Calculated properties

Q: What does ωB97M-V//ωB97X-D3(BJ) give for the gas-phase dissociative ionization e⁻ + Zr(OMe)4(NCMe) → Zr(OMe)4 + MeCN⁺ + 2 e⁻ (NCMe: acetonitrile) (remark: not checked against measurements)?
A: The thermochemical onset at 0 K is 12.15 eV.

Task: estimate the CCSD(T)//ωB97X-D3(BJ) result for the gas-phase dissociative ionization e⁻ + AlMe2(CH2SiMe3) → AlMe2⁺ + CH2SiMe3 + 2 e⁻ (remark: not checked against measurements).
Answer: thermochemical onset at 0 K 9.79 eV

Task: estimate the CCSD(T)//ωB97X-D3(BJ) result for the gas-phase dissociative electron attachment e⁻ + ScCl2(OiPr) → ScCl2⁻ + OiPr (remark: not checked against measurements; spin-contaminated).
Answer: thermochemical onset at 0 K 3.87 eV

Q: What does PBE0-D3(BJ)//ωB97X-D3(BJ) give for the gas-phase dissociative ionization e⁻ + YCl2(NMe2) → YCl2⁺ + NMe2 + 2 e⁻ (remark: not checked against measurements)?
A: The thermochemical onset at 0 K is 10.24 eV.

Q: What does r²SCAN-D4//ωB97X-D3(BJ) give for the gas-phase dissociative ionization e⁻ + V(O)Et3 → VEt3 + O⁺ + 2 e⁻ (remark: not checked against measurements)?
A: The thermochemical onset at 0 K is 20.64 eV.

Task: estimate the CCSD(T)//ωB97X-D3(BJ) result for the electron-impact fragmentation of HfF4(CO) gas into the cation HfF3(CO)⁺ and the atomic anion F⁻ (remark: not checked against measurements).
Answer: thermochemical onset at 0 K 10.48 eV

Task: estimate the PBE0-D3(BJ)//ωB97X-D3(BJ) result for the gas-phase ion-pair formation e⁻ + MnCp(CO)2(CNMe) → MnCp(CO)(CNMe)⁻ + CO⁺ + e⁻ (CNMe: methyl isocyanide) (remark: not checked against measurements; the double hybrid and the other functionals disagree).
Answer: thermochemical onset at 0 K 14.94 eV

Q: What does B2GP-PLYP-D3(BJ)//ωB97X-D3(BJ) give for the gas-phase dissociative electron attachment e⁻ + NbCl5(NHMe2) → NbCl5⁻ + HNMe2 (remark: not checked against measurements)?
A: The thermochemical onset at 0 K is -1.79 eV.

Q: What does CCSD(T)//ωB97X-D3(BJ) give for the gas-phase dissociative electron attachment e⁻ + FeCp(CO) → FeCp⁻ + CO (remark: not checked against measurements; some of this molecule's thresholds have a large triples correction)?
A: The thermochemical onset at 0 K is 0.99 eV.

Q: What does r²SCAN-D4//ωB97X-D3(BJ) give for the gas-phase dissociative electron attachment e⁻ + RhCp(NCMe) → RhCp⁻ + MeCN (NCMe: acetonitrile) (remark: not checked against measurements)?
A: The thermochemical onset at 0 K is 1.13 eV.

Task: estimate the ωB97M-V//ωB97X-D3(BJ) result for the gas-phase dissociative electron attachment e⁻ + Hf(vinyl)(NMe2)3 → Hf(vinyl)(NMe2)2⁻ + NMe2 (remark: not checked against measurements).
Answer: thermochemical onset at 0 K 4.12 eV

Q: What does CCSD(T)//ωB97X-D3(BJ) give for the gas-phase dissociative electron attachment e⁻ + B(OEt)3 → B(OEt)2⁻ + OEt (remark: not checked against measurements; a structure keeps a stray imaginary mode)?
A: The thermochemical onset at 0 K is 5.30 eV.

Q: What does r²SCAN-D4//ωB97X-D3(BJ) give for the gas-phase ion-pair formation e⁻ + Pt(CO)3(CNMe) → Pt(CO)2(CNMe)⁻ + CO⁺ + e⁻ (CNMe: methyl isocyanide) (remark: not checked against measurements)?
A: The thermochemical onset at 0 K is 13.53 eV.

Q: What does PBE0-D3(BJ)//ωB97X-D3(BJ) give for the gas-phase dissociative ionization e⁻ + Se(OH)(OtBu) → Se(OH)⁺ + OtBu + 2 e⁻ (remark: not checked against measurements)?
A: The thermochemical onset at 0 K is 11.49 eV.

Task: estimate the B2GP-PLYP-D3(BJ)//ωB97X-D3(BJ) result for the gas-phase dissociative ionization e⁻ + P(NH2)(OtBu)2 → P(OtBu)2 + NH2⁺ + 2 e⁻ (remark: not checked against measurements).
Answer: thermochemical onset at 0 K 14.59 eV

Task: estimate the r²SCAN-D4//ωB97X-D3(BJ) result for the gas-phase dissociative ionization e⁻ + SePh2 → SePh + Ph⁺ + 2 e⁻ (remark: not checked against measurements).
Answer: thermochemical onset at 0 K 11.09 eV

Task: estimate the CCSD(T)//ωB97X-D3(BJ) result for the gas-phase dissociative electron attachment e⁻ + SeH(OSiMe3) → SeH⁻ + OSiMe3 (remark: not checked against measurements).
Answer: thermochemical onset at 0 K 0.62 eV

Q: What does CCSD(T)//ωB97X-D3(BJ) give for the gas-phase dissociative electron attachment e⁻ + Mg(EtCp)F → Mg(EtCp)⁻ + F (remark: not checked against measurements)?
A: The thermochemical onset at 0 K is 5.04 eV.

Task: estimate the r²SCAN-D4//ωB97X-D3(BJ) result for the gas-phase ion-pair formation e⁻ + Hf(NMe2)3(NSi2H6) → Hf(NMe2)2(NSi2H6)⁺ (rearranged) + NMe2⁻ + e⁻ (remark: not checked against measurements).
Answer: thermochemical onset at 0 K 8.51 eV

Q: What does r²SCAN-D4//ωB97X-D3(BJ) give for the gas-phase ion-pair formation e⁻ + Sc(allyl)3 → Sc(allyl)2⁺ + allyl⁻ + e⁻ (remark: not checked against measurements)?
A: The thermochemical onset at 0 K is 7.76 eV.

Q: What does r²SCAN-D4//ωB97X-D3(BJ) give for the gas-phase dissociative electron attachment e⁻ + Ni(CO)3(NCMe) → Ni(CO)2(NCMe)⁻ + CO (NCMe: acetonitrile) (remark: not checked against measurements; the double hybrid and the other functionals disagree)?
A: The thermochemical onset at 0 K is 0.61 eV.

Task: estimate the CCSD(T)//ωB97X-D3(BJ) result for the dissociative attachment process e + PH2(NiPr2) → H + PH(NiPr2)⁻ in the gas phase (remark: not checked against measurements).
Answer: thermochemical onset at 0 K 2.34 eV

Q: What does PBE0-D3(BJ)//ωB97X-D3(BJ) give for the gas-phase ion-pair formation e⁻ + CoCp(vtms) → CoCp⁻ + SiMe3(vinyl)⁺ + e⁻ (vtms: vinyltrimethylsilane) (remark: not checked against measurements; a structure keeps a stray imaginary mode)?
A: The thermochemical onset at 0 K is 10.13 eV.

Task: estimate the ωB97M-V//ωB97X-D3(BJ) result for the gas-phase dissociative ionization e⁻ + Te(NEt2)(OH) → Te(NEt2)⁺ + OH + 2 e⁻ (remark: not checked against measurements; a ground state's spin is unsure; spin-contaminated).
Answer: thermochemical onset at 0 K 10.04 eV